Simulation summary

atomic H adsorbed on Si-terminated tetragonal MoSi2(112) precovered with 5.6 I per nm², 1.24 nm² cell / rev-vdW-DF2 (remark: the surface itself rearranges; the search may have missed a lower arrangement of the layer) / nearest surface Si distance from adsorbate H 1.77 Å / nearest surface Mo distance from adsorbate H 1.80 Å